Calculated properties

Within r²SCAN+rVV10 on rev-vdW-DF2 geometries, an ordered monolayer of the amine C18H39N (R-NH2 → RNH2*, R = octadecyl) on bare (100)-oriented copper surface (5.26 molecules per nm², 2 per cell) (remark: not checked against measurements) is found to have a work function of the unfunctionalized surface of 4.67 eV.